Calculated properties

CoGeAs (space group P2<sub>1</sub>/c, no. 14) / DFT (r2SCAN) / mean Bader charge on cobalt atoms -0.01 e / mean Bader charge on germanium atoms 0.27 e / mean Bader charge on arsenic atoms -0.26 e
La<sub>5</sub>Ge<sub>5</sub>Si<sub>2</sub> (space group C2/m, no. 12) / DFT (r2SCAN) / mean Bader charge on lanthanum atoms 1.39 e / mean Bader charge on germanium atoms -1.12 e / mean Bader charge on silicon atoms -0.67 e
Ca<sub>3</sub>Ge<sub>3</sub>Mo<sub>2</sub>O<sub>12</sub> (space group Ia-3d, no. 230) / r2SCAN+U shifted to the HSE06 gap / long-wavelength limit of the optical refractive index n<sub>∞</sub> 1.95 / high-frequency dielectric constant ε<sub>∞</sub> 3.79 / index of refraction n for 589 nm light 1.99 / direct-transition absorption onset at α = 1 × 10⁴ cm⁻¹ 3.52 eV / computed blueshift of the absorption onset from the bandgap 0.82 eV / direct-transition absorption onset at α = 10 × 10⁴ cm⁻¹ 5.28 eV
iridium pentafluoride (IrF<sub>5</sub>) (space group C2/c, no. 15) / r2SCAN+rVV10 / mean Ir spin magnetic moment including the spin polarization it induces 2 μB
potassium tin selenide KSn<sub>2</sub>Se<sub>4</sub> (space group Cm, no. 8) / r2SCAN+rVV10 / effective electron mass at 2° to the ab-plane normal 0.57 mₑ / electron effective mass along the b axis 0.75 mₑ / electron effective mass in a direction tilted 2 degrees from the a axis 0.86 mₑ
InGeS<sub>3</sub> (space group P-31m, no. 162) / r2SCAN+rVV10 / m<sub>h</sub>* (ab plane) 2.5 mₑ / hole effective mass along c 0.61 mₑ
calcium lanthanum nickel germanide CaLaNi<sub>4</sub>Ge<sub>2</sub> (space group P-6m2, no. 187) / DFT (r2SCAN) / spectral width of the hyperbolic regime 0.22 eV / mean imaginary dielectric constant ε₂ due to interband transitions at wavelengths of 800 to 2500 nm 21
Sc<sub>4</sub>Ir<sub>3</sub>Pd intermetallic (space group P4/mmm, no. 123) / DFT (r2SCAN) / mean Bader charge on scandium atoms 1.63 e / mean Bader charge on iridium atoms -1.77 e / mean Bader charge on palladium atoms -1.20 e
TbPt2Si2 (space group I4/mmm) / DFT (r2SCAN) (remark: elastically unstable) / elastic stiffness constant C<sub>11</sub> 226 GPa / elastic stiffness constant C<sub>12</sub> 74.2 GPa / elastic stiffness constant C<sub>13</sub> 148 GPa / elastic stiffness constant C<sub>33</sub> 267 GPa / elastic stiffness constant C<sub>44</sub> 74.8 GPa / elastic stiffness constant C<sub>66</sub> -11.3 GPa
KUH<sub>2</sub>Br<sub>8</sub> (space group P-1, no. 2) / r2SCAN+rVV10 / largest on-site spin moment (sphere-integrated) 1.20 μB
Li15Pd4 (space group I-43d) / DFT (r2SCAN) / unscreened plasma energy of the conduction electrons 3.17 eV / energy of the lowest plasmon mode 6.99 eV / plasmonic figure of merit −ε′/ε″ at 633 nm 1.7 / solar absorptivity of the opaque material 27 % / VLT (10 nm film) 51 % / mean imaginary dielectric constant ε₂ due to interband transitions at wavelengths of 800 to 2500 nm 38
Rb3La3NpSe8 (space group R-3m) / r2SCAN+rVV10 / Rb 4p electron count per atom (filled states) 6.0 / centre of gravity of the occupied Rb 4p states with respect to the top of the valence band -10.28 eV / La 5d electron count per atom (filled states) 1.7 / La 4f electron count per atom (filled states) 0.2 / centre of gravity of the occupied La 4f states with respect to the top of the valence band -0.86 eV / Np 6d electron count per atom (filled states) 2.3